Calculated properties

formula, case, theory, remark, result
Zn at the Σ5 symmetric tilt grain boundary on the (210) plane with [001] tilt axis in fcc Rh, "solute at the most compressed Rh site of the GB, 1 atom per 0.81 nm²", DFT-r2SCAN, this method missed its lab check, segregation energy from a substitutional site in bulk Rh (negative if bound) -0.08 eV
interfacial F at coincident Rh(111)/TiN(001), "interfacial solute density of one atom per 1.00 nm², 16:11 surface cells in coincidence at 4.3°, TiN side strained by 2.4% and -0.8%", DFT-r2SCAN, "not checked against measurements; an idealized interface, with no sites tried inside the TiN", segregation energy from a substitutional site in bulk Rh (negative if bound) (most stable site) -2.52 eV